Within optB88-vdW, InScPI (P4mm) (at 4.5 GPa) is found to have a cell volume per atom of 23.8 Å³ per atom. Nd₂V₂O₇ (Fd3̄m) was studied in PET-OMat-S (machine-learned potential), where its cell volume per atom equals 12.6 Å³ per atom.